DFT results

| compound | case | method | remark | distance from Mo to its nearest bonded F neighbour [Å] | longest Mo–F bond [Å] | molybdenum–oxygen bond distance to the surface [Å] | height relative to the topmost heavy atom of the surface before adsorption [Å] |
|---|---|---|---|---|---|---|---|
| fluorinated wurtzite ZnO(10-10), with 11.9 F per nm² | Mo atom (in F5Mo; bonded to 5 F, and to O of the surface) of reacted MoF6 (split into F5MoO (with O from the slab, on Zn) and F (on Zn)), coverage 0.75 per nm² | r2SCAN+rVV10 | the surface is metastable, as it has a lower form; other products may be lower | 1.82 | 2.09 | 1.66 | 1.0 |